[DFT-LDA] lanthanum cobalt palladium phosphide LaCoPdP₂ (P4/nmm, tetragonal), (110)-oriented surface, 8.2 Å thick film: density of electronic states g(E) within roughly 0.2 eV on either side of the Fermi level = 0.674 states/eV per atom
[DFT (PBEsol)] Co-Pt-Zn compound CoPtZn₂ (Fm3̄m, cubic), (110)-oriented surface, 4.2 Å thick film: density of electronic states g(E) within roughly 0.2 eV on either side of the Fermi level = 1.158 states/eV per atom, electron spin polarization in an energy window around EF = -66.51 %, largest on-site spin moment = 1.315 μ_B
[DFT (r2SCAN)] Fe-Co-Ni compound FeCoNi₂ (P3̄m1, trigonal): density of electronic states g(E) within roughly 0.2 eV on either side of the Fermi level = 0.884 states/eV per atom, average Fermi velocity = 3.349 10⁵ m/s, electron spin polarization in an energy window around EF = -70.18 %, largest on-site spin moment = 2.790 μ_B
[vdW-DF-C09] Nb4CoAs (P4/mcc), (101) surface, 7.8 Å film: density of electronic states g(E) within roughly 0.2 eV on either side of the Fermi level = 0.946 states/eV per atom
[DFT-LDA] NiCuAl (I4mm): density of electronic states g(E) within roughly 0.2 eV on either side of the Fermi level = 0.436 states/eV per atom, average Fermi velocity = 6.605 10⁵ m/s
[DFT (r2SCAN)] Pd-Au-Sn compound Pd₄Au₃Sn (I4/mmm, tetragonal), (100)-oriented surface, 8.4 Å thick film (remark: doubtful): density of electronic states g(E) within roughly 0.2 eV on either side of the Fermi level = 0.353 states/eV per atom
[hybrid DFT (HSE06)] strontium palladium silicide SrPd₂Si₂, thin (100)-oriented layer, ~8 Å thick, outermost Pd replaced by Cu: density of electronic states g(E) within roughly 0.2 eV on either side of the Fermi level = 0.445 states/eV per atom
[HSE12s] scandium oxide Sc₃O (P6₃22, hexagonal), (112̄0)-oriented surface, 11.1 Å thick film: density of electronic states g(E) within roughly 0.2 eV on either side of the Fermi level = 0.816 states/eV per atom
[HSEsol] Ni₂Si (dinickel silicide) (Pmmn, orthorhombic), (010)-oriented surface, 3.8 Å thick film: density of electronic states g(E) within roughly 0.2 eV on either side of the Fermi level = 0.483 states/eV per atom
[hybrid DFT (HSE06)] BaSi₂ (barium disilicide) (P6/mmm, hexagonal), (101̄1)-oriented surface, 17.3 Å thick film: density of electronic states g(E) within roughly 0.2 eV on either side of the Fermi level = 0.282 states/eV per atom
[DFT (r2SCAN)] Au-Ag compound Au₃Ag₄ (C2/m, monoclinic), (100)-oriented surface, 12.3 Å thick film (remark: doubtful): density of electronic states g(E) within roughly 0.2 eV on either side of the Fermi level = 0.250 states/eV per atom
[DFT-LDA] Ta-Au compound TaAu₅ (C2/m, monoclinic), (100)-oriented surface, 17.9 Å thick film: density of electronic states g(E) within roughly 0.2 eV on either side of the Fermi level = 0.453 states/eV per atom
[r2SCAN+SOC] Ti-Ir-Rh compound Ti₄IrRh (P4/mmm, tetragonal), (101)-oriented surface, 11.6 Å thick film: density of electronic states g(E) within roughly 0.2 eV on either side of the Fermi level = 0.751 states/eV per atom
[optB88-vdW] VTi₂Si₂Ge (Cmmm, orthorhombic), (010)-oriented surface, 4.3 Å thick film: density of electronic states g(E) within roughly 0.2 eV on either side of the Fermi level = 0.724 states/eV per atom
[DFT (PBEsol)] zirconium selenide Zr₃Se, thin (110)-oriented layer, ~8 Å thick, outermost Zr replaced by Ti: density of electronic states g(E) within roughly 0.2 eV on either side of the Fermi level = 1.300 states/eV per atom, electron spin polarization in an energy window around EF = 6.54 %, largest on-site spin moment = 0.513 μ_B
[r2SCAN+rVV10] Ru₂SrGeAs (I4mm, tetragonal), (100)-oriented surface, 4.2 Å thick film: density of electronic states g(E) within roughly 0.2 eV on either side of the Fermi level = 0.975 states/eV per atom